{"formula": "electron-induced heterolysis CoCl(NH₂) → CoCl⁺ + NH₂⁻ in the gas phase", "xc": "B2GP-PLYP-D3(BJ)//ωB97X-D3(BJ)", "remark": "not checked against measurements; an electronic state is unsure", "0 K thermochemical limit for the reaction [eV]": 11.36}
{"formula": "gas-phase dissociative ionization e⁻ + AlMeCl → AlMe⁺ + Cl + 2 e⁻", "xc": "CCSD(T)//ωB97X-D3(BJ)", "remark": "not checked against measurements", "0 K thermochemical limit for the reaction [eV]": 11.40}
{"formula": "gas-phase dissociative electron attachment e⁻ + HiPr-amd → CH3CHNHC(CH3)NCH(CH3)2⁻ + CH3", "case": "parent molecule: N,N'-diisopropylacetamidine", "xc": "ωB97M-V//ωB97X-D3(BJ)", "remark": "not checked against measurements", "0 K thermochemical limit for the reaction [eV]": 3.27}
{"formula": "the gas-phase ion-pair formation e⁻ + MoO2Cl(OEt) → MoOCl(OEt)⁺ + O⁻ + e⁻", "xc": "ωB97M-V//ωB97X-D3(BJ)", "remark": "not checked against measurements", "0 K thermochemical limit for the reaction [eV]": 12.75}
{"formula": "gas-phase dissociative ionization e⁻ + Hf(OMe)4(CO) → Hf(OMe)3(CO)⁺ + OCH3 + 2 e⁻", "xc": "B2GP-PLYP-D3(BJ)//ωB97X-D3(BJ)", "remark": "not checked against measurements", "0 K thermochemical limit for the reaction [eV]": 9.98}
{"formula": "the gas-phase dissociative ionization e⁻ + Pd(PF3) → Pd⁺ + PF3 + 2 e⁻", "xc": "CCSD(T)//ωB97X-D3(BJ)", "remark": "not checked against measurements", "0 K thermochemical limit for the reaction [eV]": 10.29}
{"formula": "O⁻ formation from gaseous SnOI₂ by electron-induced ion-pair dissociation, leaving a rearranged SnI₂⁺ fragment", "xc": "PBE0-D3(BJ)//ωB97X-D3(BJ)", "remark": "not checked against measurements", "0 K thermochemical limit for the reaction [eV]": 9.69}
{"formula": "WOCl₃ + Cl⁺ + 2e⁻ channel in the electron ionization of gas-phase WOCl₄", "xc": "ωB97M-V//ωB97X-D3(BJ)", "remark": "not checked against measurements", "0 K thermochemical limit for the reaction [eV]": 15.74}